First-principles data

crystal; space group; case; method; remark; result
MoRu3Si2; P4/mmm; Co substituting for Ru (13-fold site), 1 in 12; r2SCAN; -; "unit-cell edge length a 2.851 Å; c-axis length 9.539 Å; average distance from the impurity site to the 13 nearest atoms 2.686 Å; atomic volume change ΔΩ/Ω0 -0.997 %"
ZrGe2N4; R3m; substitutional In on the Ge site (InGe) (3-fold site), 1/8 substitution; r2SCAN; -; "unit-cell edge length a 6.093 Å; c-axis length 15.18 Å; average distance from the impurity site to the 3 nearest atoms 2.109 Å; atomic volume change ΔΩ/Ω0 2.016 %"
NbAu2; Cmcm; substitutional Pt on the Au site (PtAu), 1/24 substitution; r2SCAN; -; "unit-cell edge length a 8.585 Å; lattice constant b 5.021 Å; c-axis length 4.811 Å; average distance from the impurity site to the 12 nearest atoms 2.884 Å; atomic volume change ΔΩ/Ω0 -0.419 %"
Ti5Pt5Ge3Si2; R3m; Hf substituting for Ti (site 5 of 5), 6.67% Hf; HSE06; -; "unit-cell edge length a 4.179 Å; c-axis length 51.23 Å; average distance from the impurity site to the 4 nearest atoms 2.637 Å; atomic volume change ΔΩ/Ω0 0.747 %"
Sc4AsTe3; I4/mmm; substitutional Br on the Te site (BrTe) (site 1 of 2), 1/12 substitution; r2SCAN; -; "unit-cell edge length a 5.745 Å; c-axis length 11.79 Å; average distance from the impurity site to the 6 nearest atoms 3.090 Å; atomic volume change ΔΩ/Ω0 -0.258 %"
PtNiPb2O6; R3; -; r2SCAN; not the ground state; "unit-cell edge length a 5.566 Å; c-axis length 13.92 Å"
Y2Ir3Rh; R-3m; substitutional Au on the Rh site (AuRh), 1/4 substitution; r2SCAN; -; "unit-cell edge length a 5.353 Å; c-axis length 13.05 Å; average distance from the impurity site to the 6 nearest atoms 2.712 Å; atomic volume change ΔΩ/Ω0 0.877 %"
tetragonal Fe2B; -; substitutional Cd on the Fe site (CdFe), 1/16 substitution; r2SCAN; -; "unit-cell edge length a 5.146 Å; c-axis length 4.296 Å; average distance from the impurity site to the 15 nearest atoms 2.604 Å; atomic volume change ΔΩ/Ω0 3.680 %"
Cr2MnZnF8; C2/m; -; r2SCAN; not the ground state; "unit-cell edge length a 6.841 Å; lattice constant b 6.601 Å; c-axis length 6.716 Å; mass density 4.136 g/cc; mean nearest-neighbor separation 1.986 Å; β (conventional cell) 94.92 deg"
BaSrBiAt; R3m; -; HSE06; -; "unit-cell edge length a 5.058 Å; c-axis length 24.82 Å"
rhombohedral BaTiO3; R3m; substitutional Cu on the Ti site (CuTi), 1/9 substitution; r2SCAN; -; "unit-cell edge length a 5.669 Å; c-axis length 6.966 Å; average distance from the impurity site to the 6 nearest atoms 2.055 Å; atomic volume change ΔΩ/Ω0 -0.781 %"
Y2IrNi; Amm2; -; r2SCAN; -; "unit-cell edge length a 4.046 Å; lattice constant b 3.929 Å; c-axis length 10.49 Å; mass density 8.540 g/cc; mean nearest-neighbor separation 2.721 Å; minimum distance between any two atoms 2.525 Å"